First-principles data

r2SCAN gives Ni3H4 in Pm-3m a density ρ of 6.67 g/cm³, an E_compound − E_competing phases of -9 meV atom⁻¹, a cohesive energy per atom of 3.35 eV atom⁻¹ and an electronic density of states at the Fermi level N(EF) of 0.16 per eV per atom.
r2SCAN predicts that Ni3Be2Si4 in I-4m2 has a density ρ of 4.65 g/cm³, a cohesive energy per atom of 4.79 eV atom⁻¹ and an electronic density of states at the Fermi level N(EF) of 0.319 per eV per atom.
r²SCAN+rVV10 gives orthorhombic Al1 P1 S2 Zn2 in Imm2, #44 a density ρ of 3.56 g/cm³, an E_compound − E_competing phases of -2 meV atom⁻¹ and a cohesive energy per atom of 3.70 eV atom⁻¹.
r2SCAN predicts that Tc4H3 in Fd-3m has a density ρ of 10.25 g/cm³, a cohesive energy per atom of 4.50 eV atom⁻¹ and an electronic density of states at the Fermi level N(EF) of 0.648 per eV per atom.
r2SCAN gives cubic Au1 Li2 P1 in F-43m, #216 a density ρ of 7.13 g/cm³, an E_compound − E_competing phases of 106 meV atom⁻¹ and an electronic density of states at the Fermi level N(EF) of 0.02 per eV per atom.
r2SCAN gives orthorhombic B6 Mg2 Rh1 in Pmma, #51 a density ρ of 4.27 g/cm³, an E_compound − E_competing phases of 41 meV atom⁻¹, a cohesive energy per atom of 5.37 eV atom⁻¹ and an electronic density of states at the Fermi level N(EF) of 0.21 per eV per atom.
r2SCAN predicts that hexagonal Al2 La3 Y3 in P-6m2, #187 has a density ρ of 5.24 g/cm³, an E_compound − E_competing phases of 54 meV atom⁻¹, a cohesive energy per atom of 4.12 eV atom⁻¹ and an electronic density of states at the Fermi level N(EF) of 1.04 per eV per atom.
LDA gives A15 Ti3Sb a density ρ of 6.66 g/cm³ and an electronic density of states at the Fermi level N(EF) of 1.70 per eV per atom.
r²SCAN+rVV10 gives hexagonal Bi1 S2 Tl1 in P6_3/mmc, #194 a density ρ of 7.43 g/cm³ and a cohesive energy per atom of 3.26 eV atom⁻¹.
r²SCAN+rVV10 gives HfGeTe3 in P21/m a density ρ of 6.86 g/cm³, an E_compound − E_competing phases of 29 meV atom⁻¹, a cohesive energy per atom of 4.24 eV atom⁻¹ and an electronic density of states at the Fermi level N(EF) of 0.07 per eV per atom.
r²SCAN+rVV10 gives tetragonal ordered Cd0.5Zn0.5Te in I-42d, #122 a density ρ of 5.77 g/cm³, an E_compound − E_competing phases of 4 meV atom⁻¹ and a cohesive energy per atom of 2.53 eV atom⁻¹.
When Cr2B (Fddd) is measured, the density is 6.58 g/cm³ (orthorhombic, theoretical density). PBEsol predicts that orthorhombic Cr2B has a density ρ of 6.96 g/cm³ and an electronic density of states at the Fermi level N(EF) of 0.93 per eV per atom.